| Compound | Symmetry | Case | Theory | Remark | Result |
|---|---|---|---|---|---|
| Zr interstitial in a-Pd80Si20 | - | relaxed from the largest voids, site-averaged | r²SCAN | not checked against measurements; a learned potential made the glass | dissolution energy relative to bulk Zr -1.41 eV |
| TaSi2 (tantalum disilicide) | P6222, hexagonal | Sb-on-Si substitution (Sb_Si) | optB86b-vdW on r2SCAN geometries | not checked against measurements | defect formation energy of dissolved Sb, chemical potentials fixed by bulk Sb and bulk Si 1.84 eV |
| extra Ni atom in borosilicate glass with four B to 15 Si | - | q = +1, midgap Fermi level, mean over the most stable site in each supercell | PBEsol on r2SCAN geometries | not checked against measurements; the glass is a bond-switching model | dissolution energy relative to bulk Ni 3.15 eV; E_sol (ref. free Ni atom) -2.31 eV |
| RhAl (rhodium aluminide) | Pm-3m, cubic | Ge-on-Rh substitution (Ge_Rh), chemical-potential range limited by precipitation of the pure elements or by vacancies forming spontaneously, without other compounds as competing phases | optB86b-vdW on r2SCAN geometries | not checked against measurements | Ge impurity formation energy in the Rh-rich limit, referenced to bulk Ge 3.48 eV; Ge impurity formation energy in the Al-rich limit, referenced to bulk Ge 1.75 eV |
| Ta4N5 (tantalum nitride) | I4/m, tetragonal | Cd interstitial (Cd_i) | r²SCAN | not checked against measurements | dissolution energy of Cd, referenced to bulk Cd 4.37 eV |
| VN (vanadium nitride) | P-6m2, hexagonal | Os-on-N substitution (Os_N) | RPBE on r2SCAN geometries | not checked against measurements | solution energy of Os relative to bulk Os and N2 9.89 eV |
| NbC (niobium carbide) | Fm-3m, cubic | Bi-on-C substitution (Bi_C) | RPBE on r2SCAN geometries | not checked against measurements; the ideal crystal is unstable in this method | dissolution energy of Bi with bulk Bi and diamond as reference states 8.79 eV |
| MoSi2 | I4/mmm | B trapped at a vacancy of Si, B next to 5 Si and 5 Mo, including the vacancy's formation, B taken from α-rhombohedral B, removed Si referred to the pure element | r²SCAN | not checked against measurements; vacancy energies converge slowly with the cell's size in this crystal | solution energy E_sol excluding zero-point energy 1.64 eV |
| NiSi (nickel monosilicide) | Pnma, orthorhombic | Br interstitial (Br_i), preferred site: substitutional Br_Si with a Si_Ni antisite and an off-lattice Ni, nearest neighbours of Br: 6 Ni, 3 Si, Br supplied by HBr, H2 as by-product | r2SCAN+rVV10 on rescaled r2SCAN geometries | not checked against measurements; the small cell strains the interstitial, raising its energy | solution energy E_sol excluding zero-point energy 5.90 eV; ZPE-corrected solution energy (ZPE from r2SCAN) 5.90 eV |
| Ta5N6 | P63/mcm | Pt on Ta's site, the lowest of the inequivalent sites | PBEsol on r2SCAN geometries | not checked against measurements | defect formation energy of dissolved Pt, chemical potentials fixed by bulk Pt and bulk Ta 5.13 eV |
| Ta2C (tantalum hemicarbide) | P-3m1, trigonal | Zr-on-Ta substitution (Zr_Ta), chemical-potential range limited by precipitation of the pure elements or by vacancies forming spontaneously, without other compounds as competing phases | optB86b-vdW on r2SCAN geometries | not checked against measurements | Zr impurity formation energy in the Ta-rich limit, referenced to bulk Zr 0.19 eV; Zr impurity formation energy in the C-rich limit, referenced to bulk Zr -0.80 eV |
| amorphous TiO2 | - | one N2 molecule, at one cell's lowest site, centred 2.07 Å from the nearest atom of the undisturbed glass, closest contact N to Ti 2.43 Å | rev-vdW-DF2 on r2SCAN+rVV10 geometries | not checked against measurements; a learned potential made the glass | dissolution energy (referenced to the free gas, negative if favorable) 1.31 eV |
| TaN (tantalum nitride) | P-62m, hexagonal | Ga-on-N substitution (Ga_N) | PBEsol on r2SCAN geometries | not checked against measurements; may not be converged with the cell's size | solution energy of Ga relative to bulk Ga and N2 7.82 eV |
| extra Ag atom in OSG (SiCOH) with a CH3:Si ratio of 1:3 | - | net charge 0, mean of per-cell minimum-energy sites | r²SCAN | not checked against measurements; the glass is a bond-switching model | dissolution energy relative to bulk Ag 2.62 eV; E_sol (ref. free Ag atom) -0.25 eV |
| intermetallic Ru2Al3 | I4/mmm, tetragonal | vanadium-on-Ru substitution, chemical-potential range limited by precipitation of the pure elements or by vacancies forming spontaneously, without other compounds as competing phases | PBEsol on r2SCAN geometries | not checked against measurements | V impurity formation energy in the Ru-rich limit, referenced to bulk V 1.45 eV; V impurity formation energy in the Al-rich limit, referenced to bulk V -0.22 eV |
| one W interstitial in carbon-doped oxide (SiCOH) with one in four bridges being CH2 | - | net charge 0, mean of per-cell minimum-energy sites | DD-PBE0 on r2SCAN geometries | not checked against measurements; the glass is a bond-switching model; this method may prefer other sites | E_sol (ref. free W atom) -2.19 eV |
| Mo3Si (trimolybdenum silicide) | Pm-3n, cubic | Cl interstitial (Cl_i), lowest-energy site, Cl referenced to HCl with H2 as by-product | r2SCAN+rVV10 on rescaled r2SCAN geometries | not checked against measurements | solution energy E_sol excluding zero-point energy 8.48 eV; ZPE-corrected solution energy (ZPE from r2SCAN) 8.50 eV |
| K interstitial in a-Mo2C | - | relaxed from the largest voids, site-averaged | r²SCAN | not checked against measurements; a learned potential made the glass | dissolution energy relative to bulk K 4.28 eV |
| Ta2N (ditantalum nitride) | P-31m, trigonal | Os-on-Ta substitution (Os_Ta), chemical-potential range limited by precipitation of the pure elements or by vacancies forming spontaneously, without other compounds as competing phases | optB86b-vdW on r2SCAN geometries | not checked against measurements | Os impurity formation energy in the Ta-rich limit, referenced to bulk Os 2.78 eV; Os impurity formation energy in the N-rich limit, referenced to bulk Os 1.23 eV |
| AuAl2 (purple plague) | Fm-3m, cubic | Ar at a vacancy trap on the Al sublattice, Ar surrounded by 4 Au and 6 Al, including the cost of creating the vacancy, relative to gas-phase Ar and pure elemental Al | RPBE on rescaled r2SCAN geometries | not checked against measurements | solution energy E_sol excluding zero-point energy 5.34 eV; ZPE-corrected solution energy (ZPE from r2SCAN) 5.37 eV |
| x = 1.75 composition of a-SiOₓ modeled by Si40O70 | - | one N2 molecule, energetically preferred site in one glass model, centered 3.23 Å from the nearest atom of the unperturbed network, closest approach N–O at 3.11 Å | r2SCAN+rVV10 | not checked against measurements; the glass is a bond-switching model | dissolution energy (referenced to the free gas, negative if favorable) -0.29 eV; ZPE correction to the solution energy 0.02 eV |
| Pt interstitial in a-ZrB2 | - | relaxed from the largest voids, site-averaged | RPBE on r2SCAN geometries | not checked against measurements; a learned potential made the glass | dissolution energy relative to bulk Pt -0.78 eV |
| SnO2 in non-crystalline form | - | one triplet O2 molecule, most favorable site in one cell, center to nearest glass atom 1.28 Å before insertion, shortest contact after insertion 2.34 Å for O–O | rev-vdW-DF2 on r2SCAN+rVV10 geometries | not checked against measurements; a learned potential made the glass; bonds of the glass change; the search can miss sites where the gas takes an electron or reacts | dissolution energy (referenced to the free gas, negative if favorable) 1.38 eV |
| Ti interstitial in a-AlN | - | q = +3, midgap Fermi level, mean over the most stable site in each supercell | r2SCAN+rVV10 on r2SCAN geometries | not checked against measurements; a learned potential made the glass; charge or spin leaves the guest in some cells | dissolution energy relative to bulk Ti 0.95 eV; E_sol (ref. free Ti atom) -3.92 eV |